a-Ti$_{0.50}$Si$_{0.50}$/Si (contact sample 8, dopant: In_Si, plane 5, site 3, NN: 4 Si) / PET-MAD (a learned potential, unrelaxed) / E$_{seg}$ (bulk → site) 0.0553 eV
Si-site S at the junction of amorphous Ti$_{0.50}$Si$_{0.50}$ with Si (sample no. 26, layer 1, site no. 1, local environment: 3 Ti, 3 Si) / r²SCAN (VASP, relaxed) / E$_{seg}$ (bulk → site) -2.28 eV / change in electron Schottky barrier height 0.0566 eV / dopant-induced volume change 0.119 Å³